Calculations on Ba on Hf's site next to a vacancy of O in monoclinic HfO2 [P21/c] (charge -1, spin 1/2, on the O site with 3 Hf at a mean 2.08 Å, about C1 symmetry, nucleus: O with 3 Hf at 2.06 to 2.17 Å, 3.71 Å from the atom with the most spin) with hybrid DFT (HSE06) yield an oxygen-17 hyperfine interaction tensor eigenvalue closest to zero of -6.17 MHz, a principal component of A(¹⁷O) with the second-largest magnitude of -6.50 MHz, a ¹⁷O principal hyperfine coupling constant (largest in magnitude) of -10.2 MHz and a core contribution to the ¹⁷O Fermi contact term of 0.54 MHz. Calculations on N on O's site next to a vacancy of Y in cubic Y2O3 [Ia-3] (charge 0, spin 1, on the Y site with 6 O at a mean 2.28 Å, about C1 symmetry, nucleus: O with 1 N at 1.26 Å and 2 Y at 2.61 to 2.63 Å, 1.26 Å from the atom with the most spin) with hybrid DFT (HSE06) yield an oxygen-17 hyperfine interaction tensor eigenvalue closest to zero of 22.6 MHz, a principal component of A(¹⁷O) with the second-largest magnitude of -51.5 MHz, a ¹⁷O principal hyperfine coupling constant (largest in magnitude) of -51.7 MHz and a core contribution to the ¹⁷O Fermi contact term of 40.0 MHz. Calculations on a C_O-Si_Zr pair in m-ZrO2 (charge +3, spin 1/2, on the O site with 3 Zr at a mean 2.09 Å, about C1 symmetry, nucleus: O with 1 C at 1.33 Å and 2 Zr at 2.13 to 2.35 Å, 1.33 Å from the atom with the most spin) with hybrid DFT (HSE06) yield an oxygen-17 hyperfine interaction tensor eigenvalue closest to zero of 3.24 MHz, a principal component of A(¹⁷O) with the second-largest magnitude of 4.46 MHz, a ¹⁷O principal hyperfine coupling constant (largest in magnitude) of -60.3 MHz and a core contribution to the ¹⁷O Fermi contact term of 16.5 MHz. Calculations on P on Si's site next to interstitial H in ZrSiO4 [I41/amd] (charge -1, spin 1/2, about C1 symmetry, nucleus: O with 1 Si at 1.61 Å and 2 Zr at 2.19 to 2.20 Å, 2.2 Å from the atom with the most spin) with hybrid DFT (HSE06) (remark: this charge is never the stable one) yield an oxygen-17 hyperfine interaction tensor eigenvalue closest to zero of 2.22 MHz, a principal component of A(¹⁷O) with the second-largest magnitude of 7.57 MHz, a ¹⁷O principal hyperfine coupling constant (largest in magnitude) of 8.03 MHz and a core contribution to the ¹⁷O Fermi contact term of 0.65 MHz. With hybrid DFT (HSE06), we obtain for N on O's site next to Si on Al's site in alpha-Al2O3 [R-3c] (charge +1, spin 1/2, about C1 symmetry, nucleus: O with 4 Al at 1.85 to 2.02 Å, 2.69 Å from the atom with the most spin) an oxygen-17 hyperfine interaction tensor eigenvalue closest to zero of -4.64 MHz, a principal component of A(¹⁷O) with the second-largest magnitude of -4.65 MHz, a ¹⁷O principal hyperfine coupling constant (largest in magnitude) of -21.7 MHz and a core contribution to the ¹⁷O Fermi contact term of 4.34 MHz. Calculations on N on O's site next to Ti on In's site in bixbyite In2O3 [Ia-3] (charge +1, spin 1/2, on the In site with 6 O at a mean 2.19 Å, about C1 symmetry, nucleus: O with 4 In at 2.14 to 2.23 Å, 2.87 Å from the atom with the most spin) with hybrid DFT (HSE06) (remark: this charge is never the stable one) yield an oxygen-17 hyperfine interaction tensor eigenvalue closest to zero of -2.21 MHz, a principal component of A(¹⁷O) with the second-largest magnitude of -2.48 MHz, a ¹⁷O principal hyperfine coupling constant (largest in magnitude) of -17.5 MHz and a core contribution to the ¹⁷O Fermi contact term of 4.01 MHz. With hybrid DFT (HSE06), we obtain for a C_O-Cl_O pair in monoclinic Ga2O3 (charge 0, spin 1/2, on the O site with 3 Ga at a mean 1.91 Å and the O site with 4 Ga at a mean 2.01 Å, about Cs symmetry, nucleus: O with 3 Ga at 1.83 to 1.96 Å, 2.98 Å from the atom with the most spin, mean of 2 alike) (remark: this charge is never the stable one) an oxygen-17 hyperfine interaction tensor eigenvalue closest to zero of -17.8 MHz, a principal component of A(¹⁷O) with the second-largest magnitude of -18.1 MHz, a ¹⁷O principal hyperfine coupling constant (largest in magnitude) of -37.0 MHz and a core contribution to the ¹⁷O Fermi contact term of 4.76 MHz. With hybrid DFT (HSE06), we obtain for a Ti_Si-O_i pair in 4H-SiC [P63mc] (4H polytype, charge +1, spin 1/2, on the quasi-cubic site of Si, about Cs symmetry, nucleus: O with 1 C at 1.37 Å, 1 Si at 1.69 Å and 1 Ti at 1.93 Å, part of the defect, 1.37 Å from the atom with the most spin) an oxygen-17 hyperfine interaction tensor eigenvalue closest to zero of 5.50 MHz, a principal component of A(¹⁷O) with the second-largest magnitude of 6.97 MHz, a ¹⁷O principal hyperfine coupling constant (largest in magnitude) of -28.8 MHz and a core contribution to the ¹⁷O Fermi contact term of 7.44 MHz. Calculations on a P_Si-Ti_Hf pair in tetragonal HfSiO4 [I41/amd] (charge -1, spin 1, about Cs symmetry, nucleus: O with 1 P at 1.51 Å and 1 Hf at 2.13 Å, 2.73 Å from the atom with the most spin) with hybrid DFT (HSE06) yield an oxygen-17 hyperfine interaction tensor eigenvalue closest to zero of -12.6 MHz, a principal component of A(¹⁷O) with the second-largest magnitude of -12.7 MHz, a ¹⁷O principal hyperfine coupling constant (largest in magnitude) of -16.2 MHz and a core contribution to the ¹⁷O Fermi contact term of 0.41 MHz. With hybrid DFT (HSE06), we obtain for a P_Si-Sn_Si pair in quartz (SiO2) [P3221] (charge 0, spin 1/2, about C1 symmetry, nucleus: O with 1 Si at 1.59 Å and 1 Sn at 1.96 Å, 1.96 Å from the atom with the most spin) an oxygen-17 hyperfine interaction tensor eigenvalue closest to zero of -49.6 MHz, a principal component of A(¹⁷O) with the second-largest magnitude of -49.8 MHz, a ¹⁷O principal hyperfine coupling constant (largest in magnitude) of -75.8 MHz and a core contribution to the ¹⁷O Fermi contact term of 5.91 MHz. With hybrid DFT (HSE06), we obtain for a Hf_La-O_i pair in hexagonal La2O3 (charge +2, spin 1/2, about C1 symmetry, nucleus: O with 1 Hf at 2.05 Å and 3 La at 2.43 to 3.03 Å, 2.43 Å from the atom with the most spin) an oxygen-17 hyperfine interaction tensor eigenvalue closest to zero of -1.64 MHz, a principal component of A(¹⁷O) with the second-largest magnitude of -2.85 MHz, a ¹⁷O principal hyperfine coupling constant (largest in magnitude) of -126 MHz and a core contribution to the ¹⁷O Fermi contact term of 35.9 MHz.